Simulation summary

Within r²SCAN on HSE06 geometries, an oxygen divacancy in theta-alumina (charge +1, spin 1/2, on the O site with 3 Al at a mean 1.83 Å and the O site with 3 Al at a mean 1.79 Å, about C1 symmetry, nucleus: Al with 5 O at 1.84 to 1.98 Å, 3.32 Å from the atom with the most spin) (remark: this charge is never the stable one) is found to have a quadrupole coupling constant C$_Q$(²⁷Al) of 8.06 MHz and a ∫(ρ↑ − ρ↓) dV over the atom's Voronoi cell of 0.135 electrons. Substitutional Ca on the Al site neighboring substitutional Ga on the Al site in w-aluminum nitride (charge +1, spin 1, about C1 symmetry, nucleus: Al with 4 N at 1.85 to 1.90 Å, 1.9 Å from the atom with the most spin) was studied in DD-PBE0 on HSE06 geometries, where its quadrupole coupling constant C$_Q$(²⁷Al) equals 6.41 MHz and its ∫(ρ↑ − ρ↓) dV over the atom's Voronoi cell equals -0.005 electrons. Within DD-PBE0 on HSE06 geometries, substitutional Al on the Si site neighboring the Na interstitial in quartz (silica) (space group P3$_2$21, trigonal) (charge -1, spin 1/2, about C1 symmetry, nucleus: Al with 4 O at 1.71 to 1.78 Å, part of the defect, 3.24 Å from the atom with the most spin) (remark: this charge is never the stable one) is found to have a quadrupole coupling constant C$_Q$(²⁷Al) of 6.82 MHz and a ∫(ρ↑ − ρ↓) dV over the atom's Voronoi cell of 0.001 electrons. Substitutional Al on the Zr site neighboring substitutional Al on the Zr site in monoclinic zirconia (charge -1, spin 1/2, about C1 symmetry, nucleus: Al with 6 O at 1.88 to 2.01 Å, part of the defect, 1.92 Å from the atom with the most spin) was studied in r²SCAN on HSE06 geometries (remark: this charge is never the stable one), where its quadrupole coupling constant C$_Q$(²⁷Al) equals 3.30 MHz and its ∫(ρ↑ − ρ↓) dV over the atom's Voronoi cell equals -0.007 electrons.